crystal & case & functional & remark & result \\
\hline
organosilicate glass (SiCOH) with CH3/Si = 1/3 (Si$_{30}$C$_{10}$O$_{55}$H$_{30}$ model) & reaction Si-O + CH3OH → Si-OCH3 + H-O of one molecule with one Si-O bond, at one 1.63 Å bond picked for a low product, with the attacked Si bonded to 3 O and 1 C, and the leaving O to 2 Si at an angle of 151° to the bond & transition-state theory on r²SCAN+rVV10 & not checked against measurements; the glass is a bond-switching model; no tunnelling or back reaction & log10 of the prefactor in s⁻¹ (including the zero-point term, 25 °C) 14.5; log10 of the rate constant in s⁻¹ (once the molecule is beside the bond, 400 °C) 4.8; log10 of the rate per bond in s⁻¹ (in equilibrium with the gas at 1 bar, 400 °C) -3.1; log10 of the prefactor in s⁻¹ (including the zero-point term, 400 °C) 13.7; log10 of the rate constant in s⁻¹ (once the molecule is beside the bond, 900 °C) 8.3; log10 of the rate per bond in s⁻¹ (in equilibrium with the gas at 1 bar, 900 °C) 0.2 \\
a-TeO$_{2}$ & reaction Te-O + NH3 → Te-NH2 + H-O of one molecule with one Te-O bond, at one 1.84 Å bond picked for a low transition state, with the attacked Te bonded to 4 O, and the leaving O to 1 Te & transition-state theory on r²SCAN+rVV10 & not checked against measurements; a learned potential made the glass; the attacked bond doesn't fully break; no tunnelling or back reaction & log10 of the prefactor in s⁻¹ (including the zero-point term, 25 °C) 14.9; log10 of the rate constant in s⁻¹ (once the molecule is beside the bond, 400 °C) 7.7; log10 of the rate per bond in s⁻¹ (in equilibrium with the gas at 1 bar, 400 °C) -2.6; log10 of the prefactor in s⁻¹ (including the zero-point term, 400 °C) 13.8; log10 of the rate constant in s⁻¹ (once the molecule is beside the bond, 900 °C) 10.0; log10 of the rate per bond in s⁻¹ (in equilibrium with the gas at 1 bar, 900 °C) 0.6 \\
a-SiC:H (42 at.% H, Si$_{40}$C$_{44}$H$_{60}$) & reaction Si-C + H2S → Si-SH + H-C of one molecule with one Si-C bond, at one 1.9 Å bond picked as typical, with the attacked Si bonded to 4 C, and the leaving C to 2 H and 2 Si at angles of 106°, 108° and 109° to the bond & transition-state theory on r²SCAN+rVV10 & not checked against measurements; the glass is a bond-switching model; other bonds change too; the highest of 2 saddles; rough, as the saddle's unstable mode wasn't resolved; no tunnelling or back reaction & log10 of the prefactor in s⁻¹ (including the zero-point term, 25 °C) 12.1; log10 of the rate constant in s⁻¹ (once the molecule is beside the bond, 400 °C) -10.5; log10 of the rate per bond in s⁻¹ (in equilibrium with the gas at 1 bar, 400 °C) -22.9; log10 of the prefactor in s⁻¹ (including the zero-point term, 400 °C) 12.4; log10 of the rate constant in s⁻¹ (once the molecule is beside the bond, 900 °C) -0.6; log10 of the rate per bond in s⁻¹ (in equilibrium with the gas at 1 bar, 900 °C) -11.1 \\
regular-density glassy SiO$_{2}$ (structure created by bond switching) & reaction Si-O + H2 → Si-H + H-O of one molecule with one Si-O bond, at one 1.62 Å bond picked for a low transition state, with the attacked Si bonded to 4 O, and the leaving O to 2 Si at an angle of 122° to the bond & transition-state theory on r²SCAN+rVV10 & not checked against measurements; the glass is a bond-switching model; the attacked bond doesn't fully break; no tunnelling or back reaction & log10 of the prefactor in s⁻¹ (including the zero-point term, 900 °C) 11.0 \\
a-As$_{2}$Se$_{3}$ & reaction As-Se + HF → As-F + H-Se of one molecule with one As-Se bond, at one 2.41 Å bond picked as typical, with the attacked As bonded to 3 Se, and the leaving Se to 2 As at an angle of 94° to the bond & transition-state theory on r²SCAN+rVV10 & not checked against measurements; a learned potential made the glass; the highest of 2 saddles; no tunnelling or back reaction & log10 of the prefactor in s⁻¹ (including the zero-point term, 25 °C) 13.3; log10 of the rate constant in s⁻¹ (once the molecule is beside the bond, 400 °C) 2.3; log10 of the rate per bond in s⁻¹ (in equilibrium with the gas at 1 bar, 400 °C) -1.1; log10 of the prefactor in s⁻¹ (including the zero-point term, 400 °C) 12.7; log10 of the rate constant in s⁻¹ (once the molecule is beside the bond, 900 °C) 6.5; log10 of the rate per bond in s⁻¹ (in equilibrium with the gas at 1 bar, 900 °C) 2.0 \\
a-Nb$_{2}$O$_{5}$ & reaction Nb-O + NH3 → Nb-NH2 + H-O of one molecule with one Nb-O bond, at one 2.05 Å bond picked as typical, with the attacked Nb bonded to 7 O, and the leaving O to 2 Nb at an angle of 110° to the bond & transition-state theory on r²SCAN+rVV10 & not checked against measurements; a learned potential made the glass; other bonds change too; includes the molecule's move from another atom, where it may react more easily; the attacked bond doesn't fully break; no tunnelling or back reaction & log10 of the prefactor in s⁻¹ (including the zero-point term, 25 °C) 14.8; log10 of the prefactor in s⁻¹ (including the zero-point term, 400 °C) 13.4; log10 of the prefactor in s⁻¹ (including the zero-point term, 900 °C) 13.0 \\
a-SiO$_{2}$ (1 OH per 6 Si, Si$_{36}$O$_{75}$H$_{6}$ supercell) & reaction Si-OH + CH3OH → Si-OCH3 + H2O of one molecule with one Si-OH bond, at one 1.61 Å bond picked as typical, with the attacked Si bonded to 4 O, and the leaving O to 1 H and 1 Si at an angle of 127° to the bond & transition-state theory on r²SCAN+rVV10 & not checked against measurements; the glass is a bond-switching model; the highest of 2 saddles; a higher saddle may lie on the way; no tunnelling or back reaction & log10 of the prefactor in s⁻¹ (including the zero-point term, 25 °C) 12.5; log10 of the rate constant in s⁻¹ (once the molecule is beside the bond, 400 °C) 0.2; log10 of the rate per bond in s⁻¹ (in equilibrium with the gas at 1 bar, 400 °C) -4.0; log10 of the prefactor in s⁻¹ (including the zero-point term, 400 °C) 11.7; log10 of the rate constant in s⁻¹ (once the molecule is beside the bond, 900 °C) 4.8; log10 of the rate per bond in s⁻¹ (in equilibrium with the gas at 1 bar, 900 °C) -0.6 \\
a-GeSe & reaction Ge-Se + NH3 → Ge-NH2 + H-Se of one molecule with one Ge-Se bond, at one 2.4 Å bond picked as typical, with the attacked Ge bonded to 2 Se and 2 Ge, and the leaving Se to 2 Ge at an angle of 96° to the bond & transition-state theory on r²SCAN+rVV10 & not checked against measurements; a learned potential made the glass; other bonds change too; the highest of 2 saddles; includes the molecule's move from another atom, where it may react more easily; rough, as the saddle's unstable mode wasn't resolved; the attacked bond doesn't fully break; no tunnelling or back reaction & log10 of the prefactor in s⁻¹ (including the zero-point term, 25 °C) 15.4; log10 of the rate constant in s⁻¹ (once the molecule is beside the bond, 400 °C) 0.3; log10 of the prefactor in s⁻¹ (including the zero-point term, 400 °C) 14.1; log10 of the rate constant in s⁻¹ (once the molecule is beside the bond, 900 °C) 5.9; log10 of the prefactor in s⁻¹ (including the zero-point term, 900 °C) 13.8 \\
borosilicate glass with an atomic ratio B:Si = 4:15 (modeled as Si$_{30}$B$_{8}$O$_{72}$) & reaction B-O + H2 → B-H + H-O of one molecule with one B-O bond, at one 1.36 Å bond picked as typical, with the attacked B bonded to 3 O, and the leaving O to 1 B and 1 Si at an angle of 125° to the bond & transition-state theory on r²SCAN+rVV10 & not checked against measurements; the glass is a bond-switching model; the attacked bond doesn't fully break; no tunnelling or back reaction & log10 of the prefactor in s⁻¹ (including the zero-point term, 900 °C) 8.6 \\